| Crystal | Space group | Case | experiment | Theory | Remark | Result |
|---|---|---|---|---|---|---|
| Na2Ba2UO2S4 | P-1 | under uniaxial strain of +3.6% in the [001] direction | - | HSE | doubtful | mean electron mass 3.66 electron masses |
| alpha-SnS | Pnma | +1.6% biaxial strain in the (001) plane, other dimensions held | unstrained SnS (orthorhombic, Pnma): hole mass = 0.95 m_e (density-of-states) | r²SCAN | - | hole mass (harmonic mean over directions) 0.644 m_e; energy relative to the unstrained cell 2.452 meV/atom; mean in-plane stress, positive in tension 0.963 GPa |
| TiSeS4 | P2/m | - | - | HSE06+D3 | - | volume 20 Å³ per atom |
| VPd6In | P4/mmm | at a pressure of 2.5 GPa | - | rVV10 | - | volume 16 Å³ per atom |
| HgZn2Te3 | Cm | Cm atomic arrangement | - | r²SCAN | - | hole mass (harmonic mean over directions) 0.153 m_e; energy relative to the Cc order 7.834 meV/atom |
| BaVNiAs2 | I-4m2 | parallel spins | - | GGA-PBEsol | - | lattice constant a 3.966 Å; lattice constant c 12.90 Å; density 6.495 g/cm³; mean distance to the nearest neighbour 2.593 Å |
| Pb3SnSe4 | C2/m | at 1 GPa | - | MS0 | - | volume 28 Å³ per atom |
| Fe10SnPb | C2/m | - | - | GGA-PBEsol | - | energy of formation 0.2 eV per atom |
| Ba2Ag2ZnO2Te2 | I4/mmm | - | - | GGA-PBEsol | - | bulk modulus 63 GPa |
| Y6In3O2 | I4/mmm | (001) in-plane biaxial strain of +0.8% | - | GGA-PBEsol | - | volume 24 Å³ per atom |
| Sc2NbVO8 | Amm2 | - | - | GGA-PBEsol | - | volume 13 Å³ per atom |
| Pd5Si | P-62m | - | - | PET-OMat-S (machine-learned potential) | - | energy of formation -0.3 eV per atom |
| Pt7Co | Fm-3m | - | - | HISS | doubtful | bulk modulus 263 GPa |
| SnTaSe4 | C2/m | - | - | rev-vdW-DF2 | - | calculated band gap 0.0 eV |
| TaCu4Al3 | P4/mmm | - | - | AM05 | - | density of states within about 0.2 eV of the Fermi level 0.242 states/eV per atom |
| CuMoO4 | C2/c | - | - | DFT-LDA | - | density of states within about 0.4 eV of the Fermi level 0.571 states/eV per atom; spin polarisation near the Fermi level -7.83 %; largest spin moment on one atom 0.156 μB |